Calculated properties

Formula & System & Method & Remark & Base-10 logarithm of the equilibrium constant at 25 °C \\
\hline
[Ti(OH)4(H2O)2](aq) + C5H8O2 ⇌ [Ti(C5H7O2)(OH)3(H2O)](aq) + 2 H2O & ligand, in any protonation state: acetylacetonate & r2SCAN-D4/SMD//B3LYP-D4 with no outer waters & not checked against measurements, and ωB97M-V/SMD's mean absolute error on binding constants is 8.1 log units & 10.9 \\
[Ti(OH)4(H2O)2](aq) + C3H7NO2 ⇌ [Ti(C3H6NO2)(OH)3(H2O)](aq) + 2 H2O & ligand, in any protonation state: β-alaninate & DLPNO-CCSD(T)/CBS//B3LYP-D4 plus ωB97M-V/SMD solvation with no outer waters & not checked against measurements, and ωB97M-V/SMD's mean absolute error on binding constants is 8.1 log units & 6.7 \\
aqueous equilibrium [WO3(OH)]⁻ + C6H6O2 ⇌ [WO2(C6H4O2)(OH)(H2O)]⁻ & ligand, in any protonation state: catecholate & r2SCAN-D4/SMD//B3LYP-D4 with 12 explicit outer waters & not checked against measurements, and ωB97M-V/SMD's mean absolute error on binding constants is 1.8 log units & 7.6 \\
complexation reaction [Zr(OH)4(H2O)2] + HNO2 ⇌ [Zr(NO2)(OH)3(H2O)2] + H2O in aqueous medium & ligand, in any protonation state: nitrite & LC-ωPBE-D3(BJ)/SMD//B3LYP-D4 with no outer waters & not checked against measurements, and ωB97M-V/SMD's mean absolute error on binding constants is 8.1 log units & 4.6 \\